Computed values

## InOBr (Pmmn)
r2SCAN+D3(BJ) results
Voigt–Reuss–Hill shear modulus: 22.29 GPa
aggregate Young's modulus Y (VRH): 55.67 GPa
ν_H: 0.249

## Sn2TiS4Se2 (P3m1)
PET-MAD-S 1.6+D3(BJ) (machine-learned potential) results
Voigt–Reuss–Hill shear modulus: 23.21 GPa
aggregate Young's modulus Y (VRH): 58.13 GPa
elastic stiffness constant C11: 124.6 GPa
elastic stiffness constant C12: 36.09 GPa
elastic stiffness constant C13: 12.28 GPa
elastic stiffness constant C33: 41.09 GPa

## ordered PbS0.25Te0.75 (R3m)
DFT (PBEsol) results
Voigt–Reuss–Hill shear modulus: 19.98 GPa
aggregate Young's modulus Y (VRH): 50.88 GPa
elastic stiffness constant C11: 66.56 GPa
elastic stiffness constant C12: 20.93 GPa
elastic stiffness constant C13: 29.37 GPa
elastic stiffness constant C33: 46.37 GPa

## Sn2HfSSe5 (P3m1)
PET-OMat-S+D3(BJ) (machine-learned potential) results
Voigt–Reuss–Hill shear modulus: 19.02 GPa
aggregate Young's modulus Y (VRH): 48.11 GPa
elastic stiffness constant C11: 110.6 GPa
elastic stiffness constant C12: 33.44 GPa
elastic stiffness constant C13: 11.51 GPa
elastic stiffness constant C33: 33.09 GPa

## CdLi2SiSe3Te (Cm)
MACE-MPA-0 (machine-learned potential) results
Voigt–Reuss–Hill shear modulus: 12.91 GPa
aggregate Young's modulus Y (VRH): 33.61 GPa
ν_H: 0.302
aggregate compressional wave velocity V_P: 3.328 km s⁻¹
transverse acoustic velocity v_T in polycrystalline form: 1.773 km s⁻¹
Debye temperature from elastic constants: 198.5 K

## Cu2ZrSi (P63/mmc)
MACE-MPA-0 (machine-learned potential) results
Voigt–Reuss–Hill shear modulus: 62.33 GPa
aggregate Young's modulus Y (VRH): 165.1 GPa
elastic stiffness constant C11: 241.2 GPa
elastic stiffness constant C12: 145.9 GPa
elastic stiffness constant C13: 99.04 GPa
elastic stiffness constant C33: 245.7 GPa

## GaNiPd2 (P4/mmm)
PET-OMat-S (machine-learned potential) results
Voigt–Reuss–Hill shear modulus: 57.75 GPa
aggregate Young's modulus Y (VRH): 154.9 GPa
elastic stiffness constant C11: 228.3 GPa
elastic stiffness constant C12: 123.2 GPa
elastic stiffness constant C13: 140.3 GPa
elastic stiffness constant C33: 194.9 GPa

## TaMnAl2 (P4/mmm), on the lattice of VMnAl2
PET-OMat-S (machine-learned potential) results
Voigt–Reuss–Hill shear modulus: 73.92 GPa
aggregate Young's modulus Y (VRH): 194.3 GPa
elastic stiffness constant C11: 391.4 GPa
elastic stiffness constant C12: 29.86 GPa
elastic stiffness constant C13: 161.6 GPa
elastic stiffness constant C33: 164.6 GPa

## SnPb2S3 (Immm), Imm2 before geometry optimization
SevenNet-0 (machine-learned potential) results
Voigt–Reuss–Hill shear modulus: 21.04 GPa
aggregate Young's modulus Y (VRH): 55.31 GPa
ν_H: 0.315
aggregate compressional wave velocity V_P: 3.432 km s⁻¹
transverse acoustic velocity v_T in polycrystalline form: 1.785 km s⁻¹
Debye temperature from elastic constants: 199.8 K

## Ba4AsO6 (R-3c)
HSE06 hybrid DFT results
Voigt–Reuss–Hill shear modulus: 33.19 GPa
aggregate Young's modulus Y (VRH): 84.45 GPa
elastic stiffness constant C11: 118.8 GPa
elastic stiffness constant C12: 45.06 GPa
elastic stiffness constant C13: 22.03 GPa
elastic stiffness constant C33: 140.0 GPa

## ordered Al0.8Ga0.2Sb (I-4)
PET-MAD-S 1.6 (machine-learned potential) results
Voigt–Reuss–Hill shear modulus: 26.39 GPa
aggregate Young's modulus Y (VRH): 67.41 GPa
elastic stiffness constant C11: 80.36 GPa
elastic stiffness constant C12: 32.34 GPa
elastic stiffness constant C13: 38.81 GPa
elastic stiffness constant C33: 73.44 GPa

## SnMoTi2 (P42/mmc)
PET-OMat-S (machine-learned potential) results
remark: doubtful: the cell is unstable against strain in DFT
Voigt–Reuss–Hill shear modulus: 58.98 GPa
aggregate Young's modulus Y (VRH): 155.7 GPa
elastic stiffness constant C11: 237.8 GPa
elastic stiffness constant C12: 89.95 GPa
elastic stiffness constant C13: 89.36 GPa
elastic stiffness constant C33: 287.7 GPa

## GaIn6As7 (R3)
r2SCAN meta-GGA results
Voigt–Reuss–Hill shear modulus: 30.81 GPa
aggregate Young's modulus Y (VRH): 78.80 GPa
elastic stiffness constant C11: 106.6 GPa
elastic stiffness constant C12: 39.00 GPa
elastic stiffness constant C13: 32.40 GPa

## ordered Cd0.25Hg0.75Te (R3m)
Stillinger-Weber (force field) results
Voigt–Reuss–Hill shear modulus: 15.70 GPa
aggregate Young's modulus Y (VRH): 41.92 GPa
elastic stiffness constant C11: 65.41 GPa
elastic stiffness constant C12: 32.02 GPa
elastic stiffness constant C13: 29.73 GPa
elastic stiffness constant C33: 67.56 GPa

## Pt2Ta3 (I4/mmm)
EAM (force field) results
remark: doubtful: it relaxed to a cell whose proportions differ from the given one's by over 8%
Voigt–Reuss–Hill shear modulus: 50.59 GPa
aggregate Young's modulus Y (VRH): 139.5 GPa
elastic stiffness constant C11: 226.2 GPa
elastic stiffness constant C12: 173.4 GPa
elastic stiffness constant C13: 175.4 GPa
elastic stiffness constant C33: 226.2 GPa

## Sn3HfS6Se2 (C2)
SevenNet-l3i5 (machine-learned potential) results
Voigt–Reuss–Hill shear modulus: 18.10 GPa
aggregate Young's modulus Y (VRH): 45.90 GPa
ν_H: 0.268
aggregate compressional wave velocity V_P: 3.422 km s⁻¹
transverse acoustic velocity v_T in polycrystalline form: 1.927 km s⁻¹
Debye temperature from elastic constants: 217.9 K

## SnCoTiLi (F-43m), constrained to the LiTiRhSn lattice
DFT (PBEsol) results
Voigt–Reuss–Hill shear modulus: 53.01 GPa
aggregate Young's modulus Y (VRH): 131.9 GPa
elastic stiffness constant C11: 150.7 GPa
elastic stiffness constant C12: 53.66 GPa
elastic stiffness constant C44: 56.24 GPa

## Tl5Ti4Sc (P4/mmm)
PET-OMat-S (machine-learned potential) results
Voigt–Reuss–Hill shear modulus: 39.10 GPa
aggregate Young's modulus Y (VRH): 100.7 GPa
elastic stiffness constant C11: 128.3 GPa
elastic stiffness constant C12: 46.67 GPa
elastic stiffness constant C13: 60.21 GPa
elastic stiffness constant C33: 119.6 GPa

## Ga3Ni4MgCa2 (P-4m2)
SevenNet-0 (machine-learned potential) results
Voigt–Reuss–Hill shear modulus: 15.91 GPa
aggregate Young's modulus Y (VRH): 44.61 GPa
elastic stiffness constant C11: 100.4 GPa
elastic stiffness constant C12: 55.69 GPa
elastic stiffness constant C13: 72.07 GPa
elastic stiffness constant C33: 83.05 GPa

## Mo3ReO12 (Im-3m)
DFT (PBEsol) results
Voigt–Reuss–Hill shear modulus: 122.0 GPa
aggregate Young's modulus Y (VRH): 311.6 GPa
elastic stiffness constant C11: 599.0 GPa
elastic stiffness constant C12: 50.25 GPa
elastic stiffness constant C44: 65.88 GPa
ν_H: 0.277

## IrSbP (P21/c)
SevenNet-0 (machine-learned potential) results
Voigt–Reuss–Hill shear modulus: 27.41 GPa
aggregate Young's modulus Y (VRH): 76.45 GPa
ν_H: 0.395
aggregate compressional wave velocity V_P: 3.984 km s⁻¹
transverse acoustic velocity v_T in polycrystalline form: 1.661 km s⁻¹
Debye temperature from elastic constants: 208.8 K

## Mg2CoPN4 (I-42m)
MACE-MPA-0 (machine-learned potential) results
Voigt–Reuss–Hill shear modulus: 66.23 GPa
aggregate Young's modulus Y (VRH): 175.8 GPa
Γ-point frequency of the computational cell's topmost phonon branch: 758.3 cm^-1
ν_H: 0.327
aggregate compressional wave velocity V_P: 8.383 km s⁻¹
transverse acoustic velocity v_T in polycrystalline form: 4.251 km s⁻¹

## CsMgBiBr6 (P-31c)
PET-MAD-S 1.6 (machine-learned potential) results
Voigt–Reuss–Hill shear modulus: 5.16 GPa
aggregate Young's modulus Y (VRH): 13.99 GPa
elastic stiffness constant C11: 26.92 GPa
elastic stiffness constant C12: 14.12 GPa
elastic stiffness constant C13: 11.92 GPa
elastic stiffness constant C33: 18.40 GPa

## Mg2GeO4 (P-3m1)
rigid-ion Morse (force field) results
Voigt–Reuss–Hill shear modulus: 47.98 GPa
aggregate Young's modulus Y (VRH): 125.4 GPa
elastic stiffness constant C11: 146.3 GPa
elastic stiffness constant C12: 79.89 GPa
elastic stiffness constant C13: 62.09 GPa
elastic stiffness constant C33: 308.1 GPa
lab value: Mg2GeO4 (spinel, Fd-3m): shear modulus 110 GPa (single crystal, 298 K)

## Bi2Sr2O7 (Imma)
SevenNet-0 (machine-learned potential) results
Voigt–Reuss–Hill shear modulus: 50.63 GPa
aggregate Young's modulus Y (VRH): 129.4 GPa
ν_H: 0.278
aggregate compressional wave velocity V_P: 4.944 km s⁻¹
transverse acoustic velocity v_T in polycrystalline form: 2.740 km s⁻¹
Debye temperature from elastic constants: 362.3 K

## half-Heusler ZrPdPb (F-43m)
DFT-LDA results
remark: doubtful: the cell isn't fully relaxed
Voigt–Reuss–Hill shear modulus: 56.03 GPa
aggregate Young's modulus Y (VRH): 147.3 GPa
elastic stiffness constant C11: 197.9 GPa
elastic stiffness constant C12: 100.0 GPa
elastic stiffness constant C44: 61.30 GPa
ν_H: 0.315

## Mg3Hg3S4Se2 (P3m1)
PET-OMAD-S (machine-learned potential) results
Voigt–Reuss–Hill shear modulus: 14.09 GPa
aggregate Young's modulus Y (VRH): 38.83 GPa
elastic stiffness constant C11: 73.45 GPa
elastic stiffness constant C12: 47.86 GPa
elastic stiffness constant C13: 37.45 GPa
elastic stiffness constant C33: 83.42 GPa

## Ba5As2OSe (P4/mmm), constrained to the Ba5Sb2OSe lattice
DFT (PBEsol) results
Voigt–Reuss–Hill shear modulus: 19.70 GPa
aggregate Young's modulus Y (VRH): 48.30 GPa
elastic stiffness constant C11: 65.88 GPa
elastic stiffness constant C12: 10.44 GPa
elastic stiffness constant C13: 14.99 GPa

## RuGe (P6/mmm), constrained to the FeGe lattice
PET-OMat-S (machine-learned potential) results
Voigt–Reuss–Hill shear modulus: 61.18 GPa
aggregate Young's modulus Y (VRH): 173.1 GPa
elastic stiffness constant C11: 488.6 GPa
elastic stiffness constant C12: 424.7 GPa
elastic stiffness constant C13: 220.8 GPa
elastic stiffness constant C33: 417.4 GPa

## Al2In2NSb3 (Pmm2)
PET-OMat-S (machine-learned potential) results
Voigt–Reuss–Hill shear modulus: 23.26 GPa
aggregate Young's modulus Y (VRH): 60.26 GPa
ν_H: 0.296
aggregate compressional wave velocity V_P: 3.954 km s⁻¹
transverse acoustic velocity v_T in polycrystalline form: 2.130 km s⁻¹
Debye temperature from elastic constants: 236.4 K

## NbRu2Al3 (P4/mmm)
PET-OMat-S (machine-learned potential) results
Voigt–Reuss–Hill shear modulus: 95.26 GPa
aggregate Young's modulus Y (VRH): 241.3 GPa
elastic stiffness constant C11: 299.8 GPa
elastic stiffness constant C12: 105.4 GPa
elastic stiffness constant C13: 120.7 GPa
elastic stiffness constant C33: 258.0 GPa

## In2Fe6N (P4/mmm)
PET-OMat-S (machine-learned potential) results
Voigt–Reuss–Hill shear modulus: 52.41 GPa
aggregate Young's modulus Y (VRH): 134.7 GPa
elastic stiffness constant C11: 173.8 GPa
elastic stiffness constant C12: 68.59 GPa
elastic stiffness constant C13: 84.43 GPa
elastic stiffness constant C33: 125.7 GPa